| Compound | System | Method | Remark | Result |
|---|---|---|---|---|
| the reaction BH3* → BH2* + H* on Ru(10-15) precovered with 1.8 acac per nm² | 1.69 nm² cell, acac: acetylacetonate | RPBE//rev-vdW-DF2 | the barrier may be too high, as the path starts above the reactants' lowest state; any barrier to entering the layer is left out | ETS relative to the gas-phase reactant -1.84 eV |
| MoO2Br2(a) → MoOBr2(a) + O(a) on the Mo(110) surface with a preadsorbed silicon density of 10.7 atoms/nm² | 1.12 nm² cell | rev-vdW-DF2 | this method missed its lab check on clean surfaces' barriers | ETS relative to the gas-phase reactant -1.71 eV |
| CH3OH(ads) → CH3O(ads) + H(ads) on Rh(111) at a PF3 precoverage of 3.0 nm⁻² | 1.01 nm² cell | optB88-vdW//rev-vdW-DF2 | the same calculation in rev-vdW-DF2 missed its lab check on clean surfaces' barriers; any barrier to entering the layer is left out | ETS relative to the gas-phase reactant 0.08 eV |
| reaction Ir(MeCp)(chd)* → Ir(cyclo[C(CH2)CHCHCHCH])(chd)* + H* on Ir(111) precovered with 5.6 CO per nm² | 1.61 nm² cell, chd: 1,3-cyclohexadiene | r²SCAN+rVV10//rev-vdW-DF2 | the same calculation in rev-vdW-DF2 missed its lab check on clean surfaces' barriers; any barrier to entering the layer is left out | ETS relative to the gas-phase reactant -0.71 eV |
| reaction Al(CH3CH(CH2)CH3)3* → Al(CH3CH(CH2)CH3)2* + CH3CH(CH2)CH3* on Al/Sc-terminated Al3Sc(111) precovered with 2.0 acac per nm² | 2.03 nm² cell, acac: acetylacetonate | RPBE//rev-vdW-DF2 | the layer rearranges into a higher form than its reference, and a lower one may exist; the top lies below the separated reactants or products | ETS relative to the gas-phase reactant 1.86 eV |
| surface step SiCl3N(C(CH3)(NCH3))(CH3)* → SiCl2N(C(CH3)(NCH3))(CH3)* + Cl* on the Ni/Si-terminated NiSi(010) surface (axes b < a < c) | - | r²SCAN+rVV10//rev-vdW-DF2 | the same calculation in rev-vdW-DF2 missed its lab check; the saddle is mainly another motion than the bond's breaking | ETS relative to the gas-phase reactant -1.36 eV |
| reaction AlH(CH3)2* → AlH(CH3)* + CH3* on Al-terminated RuAl(100) precovered with 2.5 (EtCp) per nm² | 1.61 nm² cell | r²SCAN+rVV10//rev-vdW-DF2 | the same calculation in rev-vdW-DF2 missed its lab check on clean surfaces' barriers; the barrier may be too high, as the path starts above the reactants' lowest state; the layer rearranges into a higher form than its reference, and a lower one may exist; the search may have missed a lower arrangement of the layer; the barrier may be too low, as DFT didn't follow the whole path | ETS relative to the gas-phase reactant 0.55 eV |
| AlH(CH3)2* → AlH(CH3)* + CH3* over RhAl(110) terminated by Al and Rh, F precoverage 11.9 nm⁻² | 1.01 nm² cell | optB88-vdW//rev-vdW-DF2 | the same calculation in rev-vdW-DF2 missed its lab check on clean surfaces' barriers; the layer has a lower arrangement that the search missed; the surface itself rearranges; may include a further rebuilding of the surface | ETS relative to the gas-phase reactant -2.79 eV |
| the reaction SiCl4* → SiCl3* + Cl* on Si-terminated CoSi2(111) precovered with 6.3 CH2CHCH2 per nm² | 1.12 nm² cell | r²SCAN+rVV10//rev-vdW-DF2 | the same calculation in rev-vdW-DF2 missed its lab check on clean surfaces' barriers; the barrier may be too high, as the path starts above the reactants' lowest state; the surface itself rearranges; the layer rearranges into a higher form than its reference, and a lower one may exist; the search may have missed a lower arrangement of the layer; the barrier may be too low, as DFT didn't follow the whole path | ETS relative to the gas-phase reactant 2.18 eV |
| SiH2Cl2* → SiH2Cl* + Cl* on Si-terminated RhSi(011) (MnP type, b < a < c) with 10.1 F nm⁻² preadsorbed | 1.58 nm² cell | RPBE//rev-vdW-DF2 | the layer has a lower arrangement that the search missed; the surface itself rearranges; counts from the reactant's rearranged layer; the top may be too high, as its layer is in a higher form than the reactant's; may include a further rebuilding of the surface; any barrier to entering the layer is left out; only an estimate, as no saddle converged | ETS relative to the gas-phase reactant 1.59 eV |
| elementary step SiH3Cl* → SiH2Cl* + H* on NiSi2(111) (Si termination) with CO pre-adsorbed at 7.8 per nm² | 1.15 nm² cell | optB88-vdW//rev-vdW-DF2 | the same calculation in rev-vdW-DF2 missed its lab check on clean surfaces' barriers; the layer has a lower arrangement that the search missed; the surface itself rearranges; counts from the reactant's rearranged layer; the layer is metastable | ETS relative to the gas-phase reactant 0.61 eV; ΔETS relative to the clean surface (gas-phase reference for both) 0.40 eV |
| surface reaction SiBr3N(CH3)2_ads → SiBr2N(CH3)2_ads + Br_ads on tetragonal MoSi2(110) terminated by both Mo and Si atoms | - | RPBE//rev-vdW-DF2 | further bonds break past the saddle | ETS relative to the gas-phase reactant -0.19 eV |
| hydrogen transfer to the surface (SiH3N(CH3)2* → SiH2N(CH3)2* + H*) on Si-terminated C54-TiSi2(111) with an initial Cl adatom density of 10.3 nm⁻² | 1.36 nm² cell | r²SCAN+rVV10//rev-vdW-DF2 | the same calculation in rev-vdW-DF2 missed its lab check on clean surfaces' barriers; the layer has a lower arrangement that the search missed; the surface itself rearranges; counts from the reactant's rearranged layer; the top may be too high, as its layer is in a higher form than the reactant's; may include a further rebuilding of the surface | ETS relative to the gas-phase reactant 1.15 eV |
| the reaction IrCl3* → IrCl2* + Cl* on Si-terminated IrSi(011) (axes b < a < c) precovered with 19.1 Ir per nm² | 1.57 nm² cell | r²SCAN+rVV10//rev-vdW-DF2 | the same calculation in rev-vdW-DF2 missed its lab check on clean surfaces' barriers; the surface itself rearranges | ETS relative to the gas-phase reactant -6.36 eV |